DFT results

| Crystal | System | Method | Remark | Result |
|---|---|---|---|---|
| hydroxylated α-cristobalite SiO2(101) surface with a single-silanol density of 4.9 OH/nm² | etch step (*O)2(*S)SiF + HF(g) + NH3(g) → (*O)(*S)SiF2 + *OH + NH3(g) (HF breaking the Si-O back bond, with NH3 as the proton's relay; S in place of one of the site's O neighbours), surface unit cell of 1.63 nm² | RPBE//r2SCAN+rVV10 | not checked against measurements; a better way to the gas may need less; the product is barely a minimum | energy of the desorbed gaseous product relative to its adsorbed state 0.03 eV |
| Si(100) (2×1) surface with two H per dimer, one on each dimer atom | reaction Si-H* + Sb(NMe2)3 → Si-Sb(NMe2)2* + HNMe2 (ligand exchange on a hydrogen-ended surface), surface cell area 1.18 nm² | r2SCAN+rVV10 | not checked against measurements; includes a rearrangement after desorption | energy needed to release the adsorbed product into the gas phase -0.11 eV |